Calculations on TiBrClI2 (Cmmm) (1 + 1 superlattice) with HSE06+D3 yield a mean distance from Cl to its nearest neighbour of 2.238 Å.